Simulation summary

1. Ta2Sn3S2Se8 [P3m1]: r2SCAN+D3(BJ) a 3.664 Å, cell length c 30.93 Å
2. Li3PrSb2 [P-3m1]: PBEsol a 4.546 Å, cell length c 7.238 Å, volumetric mass density 5.194 g/cm^3, mean nearest-neighbour distance 2.821 Å, closest atom–atom distance 2.724 Å
3. GeSi2C2Sn [Pmm2]: r²SCAN a 3.146 Å, b-axis lattice constant 11.51 Å, cell length c 4.905 Å
4. Pt3TeS4Se, freestanding sheet: r²SCAN a 6.296 Å, vertical distance between the top and bottom atoms 2.746 Å
5. Ba2CuO3 [Immm]: r²SCAN a 3.801 Å, b-axis lattice constant 4.117 Å, cell length c 13.05 Å
6. TaB2 [P-3m1], Mg on the Ta site, 1 out of 18: r²SCAN a 3.083 Å, cell length c 3.321 Å, average distance from the impurity site to the 12 nearest atoms 2.419 Å, relative change in volume per atom -0.063 %
7. Co3Si [P63/mmc], In substituting for Co, 1 in 18: r²SCAN a 4.974 Å, cell length c 3.969 Å, average distance from the impurity site to the 12 nearest atoms 2.562 Å, relative change in volume per atom 4.442 %
8. Ag2CO3 [P21/m], Zn on the C site, 1 out of 6: r²SCAN a 3.215 Å, b-axis lattice constant 9.917 Å, cell length c 4.861 Å, average distance from the impurity site to the 3 nearest atoms 1.875 Å, relative change in volume per atom 2.963 %
9. Rb4BeP2 [R-3m]: HSE06 a 5.833 Å, cell length c 25.90 Å, volumetric mass density 2.695 g/cm^3, mean nearest-neighbour distance 2.826 Å, closest atom–atom distance 1.990 Å
10. Fe3Ni5 [Cmmm], Pd on the Ni site (site 2 of 3), 1 out of 20: PBEsol a 7.033 Å, b-axis lattice constant 7.060 Å, cell length c 3.501 Å, average distance from the impurity site to the 12 nearest atoms 2.533 Å, relative change in volume per atom 1.467 %
11. VTe4, Sn on the vanadium site in a sheet, 1 out of 4: r²SCAN a 6.387 Å, vertical distance between the top and bottom atoms 3.568 Å, average distance from the impurity site to the 8 nearest atoms 3.193 Å, per-atom area change ΔA/A0 2.798 %
12. ZrIr3Ge4 [Pm]: r²SCAN a 5.707 Å, b-axis lattice constant 3.816 Å, cell length c 6.173 Å, volumetric mass density 11.84 g/cm^3, mean nearest-neighbour distance 2.507 Å, average distance d_avg from Zr to the 10 nearest atoms 2.830 Å
13. Mg9Si5 [P63/m], Cu substituting for Mg (11-fold site), 1 in 18: r²SCAN a 7.151 Å, cell length c 12.08 Å, average distance from the impurity site to the 11 nearest atoms 3.026 Å, relative change in volume per atom -0.385 %
14. LaTiAlGe2 [I-4m2]: r²SCAN a 4.109 Å, cell length c 12.03 Å
15. CaMgAl4 [F-43m], Cd on the Al site, x_Cd = 25%: r²SCAN a 7.954 Å, average distance from the impurity site to the 6 nearest atoms 2.868 Å, relative change in volume per atom 5.001 %
16. MnIn2S2Se2 [Cm], Cu on the Mn site, 1 out of 4: PBEsol a 6.848 Å, b-axis lattice constant 3.961 Å, cell length c 12.36 Å, average distance from the impurity site to the 5 nearest atoms 2.482 Å, relative change in volume per atom -0.697 %